Simulation summary

ωB97M-V//ωB97X-D3(BJ) run on gas-phase dissociation AsH2(NHMe) → AsH2 + NHMe (remark: not checked against measurements) finished: ΔE_diss(0 K) = 2.49 eV
PBEsol ΔSCF on HSE06 geometries run on amorphous HfO2 on amorphous InGaZn4O7, Zn atom (bonded to 4 O at 1.90 to 2.04 Å; 2.5 Å from the defect's centre; 2.0 Å into the amorphous InGaZn4O7 from the interface) at an O vacancy with added 2 H (charge +2; 0.1 Å into the amorphous InGaZn4O7 from the interface) in a stack (remark: atoms' shifts narrowly missed their lab check; one small model of the interface; includes a wider rearrangement of the stack) finished: E_B − ⟨E_B⟩ for Zn 2p (average taken inside the amorphous InGaZn4O7 without the defect) = 0.02 eV, Zn 2p ΔBE (initial-state part, ref. mean BE inside a-InGaZn4O7 without the defect) = 0.10 eV, Zn 2p final-state shift, referenced to the mean peak position in the interior of the pristine amorphous InGaZn4O7 = -0.08 eV
r2SCAN on r2SCAN+rVV10 geometries run on bare alpha-Al2O3 (0001), F atom (in C2F3O2; bonded to C; one of 2 alike) of reacted CF3COOH (split into C2F3O2 (on Al) and H (on O)), 0.73 nm⁻² coverage (remark: other products may be lower) finished: Q_Bader of F (ground state) = -0.66 e, final-state partial charge on F from Bader analysis, including the charge of the core hole = 0.07 e, Bader electrons gained by the adsorbate upon core-hole creation (overestimates the charge transfer) = 0.09
PBEsol (partly with r2SCAN force constants) + T-matrix and Boltzmann transport run on cubic diamond (carbon), N interstitial defect, 1 × 10²⁰ cm⁻³ neutral defects, each with 1 unpaired spin (remark: the same calculation in r2SCAN missed its lab check; leaves out scattering by the defect's spin or reorientation; from a small supercell, whose images affect the defect strongly) finished: ⟨τ_ph-def⁻¹⟩ at 4 THz (IFC perturbation only) = 0.20 ns⁻¹, ⟨τ_ph-def⁻¹⟩ at 6 THz (IFC perturbation only) = 1.1 ns⁻¹, ⟨τ_ph-def⁻¹⟩ at 8 THz (IFC perturbation only) = 4.4 ns⁻¹, ⟨τ_ph-def⁻¹⟩ at 12 THz (IFC perturbation only) = 48 ns⁻¹, ⟨τ_ph-def⁻¹⟩ at 16 THz (IFC perturbation only) = 110 ns⁻¹, ⟨τ_ph-def⁻¹⟩ at 24 THz (IFC perturbation only) = 80 ns⁻¹
r2SCAN run on amorphous InGaZnO4 of low density (4.75 g/cm³), O atom (bonded to 1 Ga and 2 Zn; 3.97 Å from the defect) at interstitial H (charge -1; as a hydroxyl; nearest metals Ga at 2.4 Å, Zn at 2.7 Å, In at 2.7 Å, In at 2.9 Å and Ga at 2.9 Å) (remark: such values missed their lab check; a learned potential made the glass; it may ionize in a larger cell; metals trap two of the electrons, and in HSE06 such forms are almost never as stable as charge +1) finished: ¹⁷O QCC (C_Q) = 5.32 MHz, η_Q = 0.37
harmonic transition-state theory on RPBE//rev-vdW-DF2 run on SiH4* dissociation to SiH3* + H* on O/Mo(110) with 8.0 O atoms/nm², 1.12 nm² surface supercell (remark: the layer rearranges into a higher form than its reference, and a lower one may exist) finished: log10 of the reactive sticking coefficient at 300 °C, neglecting site blocking by the layer = 0.0
a collision-limit estimate on r2SCAN-D4//PBE0-D3(BJ) with Lindemann falloff run on gas-phase reaction SiCl3N(C(CH3)(NCH3))(CH3) → SiCl3N(C(CH3)(N))(CH3) + CH3 (remark: not checked against measurements) finished: common logarithm of an upper bound to k in s⁻¹ at 300 °C, N2 bath gas at 100 Pa = -10.7
PBEsol on HSE06 geometries run on wurtzite GaN [P63mc], Ge on N's site, charge +2, spin 3/2, about C3v symmetry, nucleus: Ga with 3 N at 1.90 Å and 1 Ge at 2.41 Å, 2.41 Å from the atom with the most spin (remark: the isotropic part lacks core polarization) finished: A_iso(⁶⁹Ga) = -31.2 MHz, anisotropic part (A∥ − a_iso)/2 of the ⁶⁹Ga hyperfine interaction = 14.3 MHz
r2SCAN+rVV10 run on P42/nmc-phase ZrO2 with 6.25% Y and 3.12% Ti cation substitution, compensated by vacancies on 1.56% of the O sites, fully relaxed, single Zr29Y2TiO63 SQS (remark: not checked against measurements) finished: ε_∞ (mean) = 5.06
ωB97M(2)//PBE0-D3(BJ) run on the gas-phase reaction BMe2I → BMe2 + I (remark: not checked against measurements) finished: bond strength as the dissociation enthalpy at T = 298 K = 361.3 kJ/mol
transition-state theory on r2SCAN+rVV10 run on clean (111) surface of copper, reaction Ru(EtCp)(dmpd) → Ru(EtCp)* + dmpd* (Ru(EtCp)(dmpd) = (2,4-dimethylpentadienyl)(ethylcyclopentadienyl)ruthenium), in-plane cell area 0.88 nm², pressure of the gas 10 Pa (remark: this method missed its lab check on sticking probabilities; a higher saddle may lie on the way; a structure isn't fully relaxed; crowded by its periodic images; the saddle covers only part of the step; with estimated vibrations) finished: base-10 logarithm of the Arrhenius A factor for reaction from the adsorbed precursor state in s⁻¹ at 250 °C = 12.9, log10 k_fwd (k_fwd in s⁻¹, adsorbed reactant) at 250 °C = 0.2
r2SCAN+rVV10 run on polar o-phase (Pca21) HfO2 (001) film with 6 layers of metal ions and vacuum on both sides, c as the polar axis, biaxial strain of -3%, OH⁻/H⁺ adsorbed on the positive/negative polar surfaces, 1 each per 25 Å² (remark: not checked against measurements) finished: specific surface energy (mean of both faces, relative to the equally strained crystal and free H2O at 0 K) = 1.57 J/m^2, energy relative to the bulk monoclinic (P21/c) phase without strain and free H2O at 0 K = 549.6 meV per cation, excess energy of the equally strained parent bulk over the zero-strain bulk monoclinic polymorph (P21/c) = 145.9 meV per cation